Compound, System, Theory, Remark, Equilibrium charge state for EF = E_VBM of a-In₃GaZn₂O₈ [e], Most stable charge state when EF lies at the CBM of a-In₃GaZn₂O₈ [e]
near-interface oxygen vacancy in a-Al₂O₃/a-In₃GaZn₂O₈, "2.0 Å from interface 1 in a-Al₂O₃, coordinated by 2 Al and 1 In", TASK, one site in one model; shallow levels aren't counted; a nearby site is lower; a lower state of another sort isn't counted; includes a wider rearrangement of the stack; a lower structure may be missing, 2, 0.00
near-interface oxygen vacancy in a-HfO₂/a-In₃GaZn₂O₈, "layer: amorphous In₃GaZn₂O₈, distance from interface 2: 5.5 Å, bonded atoms: 1 Ga + 1 In + 1 Zn", TASK, one site in one model; shallow levels aren't counted; a nearby site is lower; a lower state of another sort isn't counted; a lower structure may be missing, 2, 0.00